Simulation summary

Q: What does r2SCAN+rVV10 give for indium gallium sulfide (InGaS3) (Cmc21)?
A: The net magnetization is 0.00 μB/atom.

Q: What does r²SCAN give for actinium nickel germanide (AcNiGe2) (Cmcm)?
A: The net magnetization is 0.00 μB/atom.

Q: What does r²SCAN give for Sr2PO3N (C2/m)?
A: The net magnetization is 0.00 μB/atom.

Task: estimate the r²SCAN result for V2TlCs3O6F2 (C2).
Answer: net magnetization 0.00 μB/atom

Task: estimate the r²SCAN result for barium holmium nickel oxide (BaHo2NiO5) (P4/mbm) (remark: 4f moments left out).
Answer: net magnetization 0.00 μB/atom

Q: What does r²SCAN give for ScYGeI (P3m1) (remark: the magnetic order is undecided)?
A: The net magnetization is 0.00 μB/atom.

Task: estimate the r2SCAN+rVV10 result for LiSc2Ru intermetallic (Fm-3m).
Answer: net magnetization 0.00 μB/atom

Q: What does r2SCAN+rVV10 give for ZnPdSb2F16 (P-1)?
A: The net magnetization is 0.00 μB/atom.

Task: estimate the PBE result for yttrium copper arsenide (Y2Cu5As5) (I4/mmm).
Answer: net magnetization 0.00 μB/atom

Q: What does r²SCAN give for K2Li6Pd intermetallic (R-3m)?
A: The net magnetization is 0.00 μB/atom.

Q: What does r²SCAN give for Pd6As2P (I4/mmm)?
A: The net magnetization is 0.00 μB/atom.

Task: estimate the r2SCAN+rVV10 result for rubidium palladium platinum sulfide (Rb2PdPt2S4) (Fmmm).
Answer: net magnetization 0.00 μB/atom

Q: What does r2SCAN+D4 give for MoNbO5Cl (Pm)?
A: The net magnetization is 0.00 μB/atom.

Q: What does r2SCAN+D4 give for ordered ZnTe0.75Se0.25 (P-43m)?
A: The net magnetization is 0.00 μB/atom.

Q: What does r²SCAN give for spinel-type MoLi2O4?
A: The net magnetization is 0.00 μB/atom.

Task: estimate the r²SCAN result for LaNiBi2 intermetallic (P4/nmm).
Answer: net magnetization 0.00 μB/atom